Simulation summary

With HSE06-D3(BJ)//r²SCAN+rVV10, we obtain for the reaction AsH3 → AsH2* + H* (opening one of the surface's Si-O bonds) on dried a-SiO₂ with strained, exposed Si sites and 1.4 free OH/nm² (lateral cell area: 1.45 nm²) (remark: not checked against measurements; one patch of a glass that a learned potential made; the slab has a lower form) an adsorbed-product state energy with respect to the isolated reactants of -0.69 eV.
Calculations on the reaction H2 → H* + H* (dissociative adsorption) on non-crystalline InGaZnO₄ with an adsorbate-free surface (periodic cell with a 1.16 nm² cross section) with r²SCAN+rVV10 (remark: a product with both H on O may be much lower; one patch of a glass that a learned potential made) yield a change in the cell's outward dipole (with the products adsorbed, from the surface before the step) of 0.30 e Å.
Calculations on the reaction dmpd* + O* → CH3C(CH2)CHC(CH2)CH2* + OH* on Ru(10-15) (dmpd: 2,4-dimethylpentadienyl) with rev-vdW-DF2 (remark: not checked against measurements) yield a reaction energy with each species adsorbed separately of 0.33 eV.
With RPBE//rev-vdW-DF2, we obtain for *CH₂NH → *CH₂N + *H over Mo(321) an activation energy from the adsorbed reactant of 1.15 eV and a transition-state energy referenced to the vapor-phase reactant of -0.70 eV.
With DFT-r2SCAN, we obtain for B substituting for Si at the (110) antiphase boundary in SiC [F4̄3m] (after a lateral shift from the ideal structure, charge state -1) (remark: not checked against measurements; the reference site may not be converged) an E_seg at the site nearest the fault plane, negative for binding of -0.657 eV.
Calculations on the transition state for the gas-phase reaction of WF₆ with Si(OOH)(OSiH₃)₃ to give W(OOSi(OSiH₃)₃)F₅ and HF (singlet path; second reactant: a molecular model of a hydroperoxide; surface modeled: silica) with ωB97X-D3(BJ) yield an unsigned imaginary frequency νi of 274 1/cm and a total Hirshfeld charge of the reactant 1 fragment of 0.00 e.
Calculations on an O atom (bonded to 1 In and 3 Zn; 3.51 Å from the defect) at interstitial H (charge -1; as a hydroxyl; nearest metals In at 2.3 Å, In at 2.7 Å, Zn at 2.8 Å, In at 2.8 Å and Zn at 3.0 Å) in amorphous ternary oxide containing indium and zinc in a mole ratio of 1 to 1 with LAK on r²SCAN geometries (remark: such values missed their lab check; a learned potential made the glass; it may ionize in a larger cell; metals trap two of the electrons, and in HSE06 such forms are almost never as stable as charge +1; includes a lasting rearrangement of the glass) yield a ¹⁷O quadrupolar coupling constant C_Q of 1.66 MHz.
Calculations on InGaZnO₄ (R3m) containing 3.1×10²¹ cm⁻³ of Mg_Zn defects (25% of Zn sites) (neutral impurities arranged periodically in a crystal with distinct Ga and Zn layers, at the pure host's r2SCAN lattice constants) with DFT-r2SCAN (remark: not checked against measurements) yield a mean normal strain (εxx + εyy + εzz)/3 on freeing the cell of -0.042 %, a lattice strain Δc/c₀ at zero stress of -0.466 %, a lattice strain ε⊥c for an unconstrained cell of 0.169 %, a dopant lattice expansion coefficient β = (Δa/a)/N of -0.14 Å³ and a calculated change in Eg due only to the lattice strain from the dopants of 0.016 eV.
With B2GP-PLYP-D3(BJ)//ωB97X-D3(BJ), we obtain for the gas-phase ion-pair formation e⁻ + WMe4 → WMe3⁺ + CH3⁻ + e⁻ (remark: not checked against measurements; a ground state's spin is unsure) a thermodynamic threshold energy at 0 K of 9.91 eV.
Calculations on an isolated system of one neutral hydrogen atom and one neutral osmium atom (lowest state identified, negative values mean the osmium end is negative) with scalar-relativistic r²SCAN yield a dipole at 0.07 Å internuclear separation of 0.00 D, a dipole at 0.1 Å internuclear separation of 0.02 D, a dipole at 0.125 Å internuclear separation of 0.02 D, a dipole at 0.15 Å internuclear separation of 0.07 D, a dipole at 0.2 Å internuclear separation of 0.09 D and a dipole at 0.25 Å internuclear separation of 0.12 D.
Calculations on the surface dissociation step SiClF₂* + * → SiClF* + F* on Co/Si-terminated CoSi(100) with RPBE//rev-vdW-DF2 (remark: no saddle was found on the path; the top lies below the separated reactants or products) yield a forward barrier on the proposed reaction coordinate, measured from the adsorbed reactant of 0.41 eV.
Calculations on the surface dissociation step AlClI₂* + * → AlI₂* + Cl* on Al/Rh-terminated RhAl(110) with harmonic transition-state theory on RPBE//rev-vdW-DF2 (remark: a pose with a barely broken bond is lower; the saddle has no imaginary mode on a rigid slab) yield a decadic logarithm of the forward rate coefficient in s⁻¹ at 200 °C of 11.1, a decadic logarithm of the forward rate coefficient in s⁻¹ at 300 °C of 11.3, a decadic logarithm of the forward rate coefficient in s⁻¹ at 400 °C of 11.4 and a lg(k_rev/s⁻¹) at 300 °C, site-normalised, unit coverages of 11.3.